Simulation summary

bare W(110), reaction MoF6 → MoF5* + F* at a full inhibitor layer of aniline (bound by aniline → C6H6N* + ½ H2; 2.0 per nm²), less one molecule per cell,, 1.48 nm² cell by optB88-vdW//r2SCAN+rVV10 (remark: not checked against measurements; from a constrained structure, not a true saddle; other bonds change too) => ΔE‡ relative to the separated reactants -4.05 eV, TS energy on the inhibited surface relative to that on the uninhibited surface, each at its best site -1.34 eV
amorphous Si3N4 with surface densities of 4.3 NH2 and 4.3 NH per nm², reaction Mo(cht)(CO)3 → Mo(cht)(CO)2* + CO (Mo(cht)(CO)3 = tricarbonyl(cycloheptatriene)molybdenum) at a full inhibitor layer of acetylacetone (enol) (bound by Hacac + NH2* → C5H7O2* + NH3; 3.4 per nm²), less one molecule per cell,, 1.16 nm² cell by rev-vdW-DF2//r2SCAN+rVV10 (remark: not checked against measurements; from a constrained structure, not a true saddle; its edge-sharing tetrahedra may be unusually reactive; one patch of a glass that a learned potential made; the slab has a lower form) => ΔE‡ relative to the separated reactants 2.46 eV, barrier height measured from the adsorbed state 3.16 eV, TS energy on the inhibited surface relative to that on the uninhibited surface, each at its best site 1.73 eV
a-SiO2 with an OH site density of 4.1 sites/nm², reaction O-H* + Mo(C6H6)2 → O-Mo(C6H6)(C6H6·H)* at a full inhibitor layer of (dimethylamino)trimethylsilane (bound by SiMe3(NMe2) + H* → SiC3H9* + C2H7N; 2.8 per nm²), less one molecule per cell,, 1.45 nm² cell by HSE06-D3(BJ)//r2SCAN+rVV10 (remark: not checked against measurements; a structure isn't fully relaxed; one patch of a glass that a learned potential made; the slab has a lower form) => ΔE‡ relative to the separated reactants 1.59 eV, TS energy on the inhibited surface relative to that on the uninhibited surface, each at its best site 1.45 eV, adsorbed-product state energy with respect to the isolated reactants 0.20 eV
bare ruthenium(0001), reaction HfCpCl3 → Hf(C5H5)Cl2* + Cl* (HfCpCl3 = trichloro(cyclopentadienyl)hafnium), 1.01 nm² cell by rev-vdW-DF2//r2SCAN+rVV10 (remark: r2SCAN+rVV10 missed its lab check on barriers) => ΔE‡ relative to the separated reactants -2.39 eV
a-Al2O3 with an OH site density of 7.2 sites/nm², reaction Mo(C6H6)2 → Mo(C6H6)* + C6H6 at a full inhibitor layer of acetic acid (bound by AcOH + OH* → C2H3O2* + H2O; 5.4 per nm²), 1.11 nm² cell by rev-vdW-DF2//r2SCAN+rVV10 (remark: not checked against measurements; a structure isn't fully relaxed; from a constrained structure, not a true saddle; one patch of a glass that a learned potential made; the reference layer relaxed to a lower form; the slab has a lower form; the true top may be higher) => ΔE‡ relative to the separated reactants 3.45 eV, TS energy on the inhibited surface relative to that on the uninhibited surface, each at its best site 2.38 eV
a-HfO2 with an OH site density of 6.7 sites/nm², reaction O-H* + HfCp2Cl2 → O-Hf(C5H5)Cl2* + CpH (HfCp2Cl2 = dichlorobis(cyclopentadienyl)hafnium) at a full inhibitor layer of acetylacetone (enol) (bound by Hacac + OH* → C5H7O2* + H2O; 3.3 per nm²), less one molecule per cell,, 1.19 nm² cell by ωB97M-V//r2SCAN+rVV10 (remark: not checked against measurements; from a constrained structure, not a true saddle; one patch of a glass that a learned potential made) => ΔE‡ relative to the separated reactants 1.97 eV, barrier height measured from the adsorbed state 2.75 eV, TS energy on the inhibited surface relative to that on the uninhibited surface, each at its best site 2.63 eV
bare molybdenum(110), reaction Hf(NMe2)4 → Hf(NMe2)3* + NMe2* (Hf(NMe2)4 = tetrakis(dimethylamido)hafnium) at a full inhibitor layer of acetylacetone (enol) (bound by Hacac → C5H7O2* + ½ H2; 3.3 per nm²), less one molecule per cell,, 1.54 nm² cell by optB88-vdW//r2SCAN+rVV10 (remark: not checked against measurements; an unconfirmed saddle) => ΔE‡ relative to the separated reactants 0.42 eV, barrier height measured from the adsorbed state 1.41 eV, TS energy on the inhibited surface relative to that on the uninhibited surface, each at its best site 3.17 eV